Mo(CH3C(CH2)(CH3)N)((CH3)3CN) adsorbed on Mo(110) was studied in rev-vdW-DF2 (remark: a ligand is bound by another atom than usual), where its Mo–N bond length in the adsorbate equals 2.09 angstrom, its longest carbon-nitrogen bond length in the adsorbate equals 1.51 angstrom, its Mo–C bond length in the adsorbate equals 2.51 angstrom and its longest molybdenum-hydrogen bond length in the adsorbate equals 2.15 angstrom.
the Mo$_{2}$N(001) slab (β phase, Mo/N termination) with Mo(NH$_{3}$)(CO)$_{6}$ adsorbed was studied in rev-vdW-DF2, where its Mo–N bond length in the adsorbate equals 2.33 angstrom.